{"formula": "AlYBa2Se5", "sg": "#2", "case": "K substitutional on Ba (KBa), site 2i at 0.13 0.48 0.29", "xc": "r2SCAN+rVV10 with HSE06 band edges", "remark": "further charges may be stable", "emission bandwidth at 300 K for electron capture by a center of charge 0 [eV]": 0.43}
{"formula": "ordered CdTe0.75Se0.25", "sg": "#215", "case": "antisite Te on the Cd sublattice (TeCd)", "xc": "r2SCAN+rVV10 with HSE06 band edges", "emission bandwidth at 300 K for electron capture by a center of charge +1 [eV]": 0.39}
{"formula": "CaMgAsO4F", "sg": "#15", "case": "Mo substitutional on As (MoAs)", "xc": "r2SCAN with HSE06 band edges", "PL FWHM (300 K, hole capture, initial charge 0) [eV]": 0.88}
{"formula": "monoclinic HfO2", "sg": "P21/c", "case": "H on O's site, site 4e at 0.43 0.17 0.66", "xc": "r2SCAN with HSE06 band edges", "PL FWHM (300 K, hole capture, initial charge 0) [eV]": 0.61}